{"formula": "amorphous oxide with a metal composition of In:Ga:Zn = 10:1:1", "case": "O atom (neighbours Ga at 1.87 Å (which has 4 O), In at 2.07 Å (5 O), In at 2.09 Å (3 O); 3.29 Å from the defect) at an O vacancy (charge +1; the missing O was bonded to 3 In; nearest metals In at 1.7 Å, In at 2.2 Å, In at 2.3 Å, In at 3.2 Å and In at 3.6 Å)", "xc": "r2SCAN", "remark": "not checked against measurements; a learned potential made the glass; this form is never the stable one in HSE06", "isotropic ¹⁷O hyperfine coupling [MHz]": -34.1, "principal ¹⁷O hyperfine value (smallest in size) [MHz]": -24.3, "principal ¹⁷O hyperfine value (middle in size) [MHz]": -24.6, "principal ¹⁷O hyperfine value (largest in size) [MHz]": -53.4}
{"formula": "cobalt aluminide", "sg": "Pm3̄m", "case": "freestanding 1.26-nm-diameter nanowire oriented along the [111] direction, 54 atoms per unit cell, composition Al₂₇Co₂₇, T = 300 K, transport along the wire axis", "xc": "r2SCAN on rescaled PBEsol geometries", "remark": "not checked against measurements; functionals differ widely on its moments; the k-mesh may miscount a channel", "ballistic conductance (Fermi level shifted by -0.2 eV) [G₀]": 8.09, "ballistic conductance (Fermi level shifted by -0.1 eV) [G₀]": 8.58, "ballistic conductance (Fermi level shifted by +0.1 eV) [G₀]": 7.00, "ballistic conductance (Fermi level shifted by +0.2 eV) [G₀]": 6.99}
{"formula": "gas-phase oxidative addition Mo(CH2CHCH2)Cp(CO) + SiH2Cl2 → Mo(CH2CHCH2)(SiH2Cl)CpCl(CO)", "xc": "ωB97X-D3(BJ)", "Hirshfeld charge on the Mo in the product [e]": 0.39}
{"formula": "aniline adsorbed on α-cristobalite SiO2(101) with 2.4 OSiMe3 and 2.4 OH per nm²", "case": "molecularly adsorbed at 0.61 per nm²", "xc": "CCSD(T)-corrected RPA+rSE//r2SCAN+rVV10", "remark": "not checked against measurements; distant slab atoms move, so it may depend on the cell's size; one of several forms of this termination", "adsorption energy (negative if bound) [eV]": -0.81}